Calculated properties

| Crystal | Functional | Remark | Result |
|---|---|---|---|
| 1L-PtTe2 on a Mo(110) electrode | r2SCAN+rVV10 | - | ideal work of separation (unrelaxed) 1.99 J/m2; interfacial spacing 2.49 Å; contact work function 4.77 eV; sheet-induced vacuum level shift -0.0907 eV |
| rhombohedral NiS(11-20) deposited on antifluorite K2Te(111) | r2SCAN+rVV10 | - | shortest interatomic distance across the interface 3.12 Å; interfacial dipole 2.04 eV |
| Pm-3m RuAl(100) on P63mc AlN(10-10) | r2SCAN+rVV10 with HSE06 band edges | this method failed a lab check: a barrier's change between two metals on one substrate | n-type Schottky barrier 2.52 eV; p-type Schottky barrier 3.13 eV |
| monolayer TiS3 on NiTe2 | r2SCAN+rVV10 with HSE06 band edges | this method failed a lab check: a barrier's change between two contacts, against spectra | n-type Schottky barrier 0.308 eV; p-type Schottky barrier 0.808 eV |